First-principles data

With HSE06 hybrid DFT, we obtain for Al on Sn's site in rutile SnO2 in P42/mnm (charge 0, spin 1/2, about C2v symmetry, nucleus: Sn with 6 O at 2.06 to 2.11 Å, 4.8 Å from the atom with the most spin) (remark: the isotropic part lacks core polarization) a principal ¹¹⁹Sn hyperfine value (smallest in size) of 9.88 MHz, a principal ¹¹⁹Sn hyperfine value (middle in size) of 9.91 MHz and a principal ¹¹⁹Sn hyperfine value (largest in size) of 11.1 MHz.